Simulation summary

compound  space group  case  functional  remark  result
LiBa$_{2}$RuO$_{6}$  Fm$\bar{3}$m, #225  (110) face, film 11.3 angstroms in thickness  HSE06  -  magnetic moment 0.10 μB per atom
LaOs$_{2}$B$_{2}$  Fddd, #70  neutral La$_{\mathrm{Os}}$ defect, vs. pure elements, 30 atoms/cell  HSE06  doubtful: it includes the strain energy of another functional's geometry  formation energy 1.67 eV